{"compound": "RaSr2As2", "space_group": "P-3m1", "method": "r²SCAN+rVV10", "atomic volume [A^3/atom]": 37.3}
{"compound": "Ba2MgPt", "space_group": "P3m1", "method": "r²SCAN+rVV10", "atomic volume [A^3/atom]": 40.6}
{"compound": "CuMnFeTe4", "space_group": "P4122, no. 91", "method": "r²SCAN", "atomic volume [A^3/atom]": 24.9}
{"compound": "KTlGeS3", "space_group": "C2/m, no. 12", "method": "r²SCAN+rVV10", "atomic volume [A^3/atom]": 27.1}
{"compound": "CoRh3As4", "space_group": "Pm, no. 6", "method": "r²SCAN", "atomic volume [A^3/atom]": 15.1}
{"compound": "Mn2HfSe6", "space_group": "C2/m, no. 12", "method": "r²SCAN+rVV10", "atomic volume [A^3/atom]": 22.6}
{"compound": "Cs2ZrCl8", "space_group": "C2/m, no. 12", "method": "r²SCAN+rVV10", "atomic volume [A^3/atom]": 32.8}
{"compound": "C12H17NO4", "space_group": "P-1, no. 2", "method": "r²SCAN+rVV10", "atomic volume [A^3/atom]": 8.5}
{"compound": "VCrCoIr", "space_group": "Pmmm, no. 47", "method": "r²SCAN", "atomic volume [A^3/atom]": 12.9}
{"compound": "CsPdCl3", "space_group": "Pm-3m, no. 221", "method": "r²SCAN+rVV10", "atomic volume [A^3/atom]": 24.9}
{"compound": "BaCaMgCl6", "space_group": "P-31c, no. 163", "method": "r²SCAN+rVV10", "atomic volume [A^3/atom]": 28.9}
{"compound": "Mo3Ir", "space_group": "Pm-3n, no. 223", "method": "r²SCAN", "atomic volume [A^3/atom]": 15.3}